{"formula": "MoBr4 adsorbed on Mo(110) precovered with 8.0 N per nm²", "case": "1.12 nm² cell", "xc": "rev-vdW-DF2", "remark": "the layer rearranges into a higher form than its reference, and a lower one may exist; an adsorbed state may be short-lived; it may split as it lands", "shortest bond between an Mo atom of the adsorbate and an Mo atom of the surface [Å]": 2.68, "d(Br_ads–Mo_surf), shortest [Å]": 2.70, "maximum Mo-Br bond length within the adsorbate [Å]": 2.84}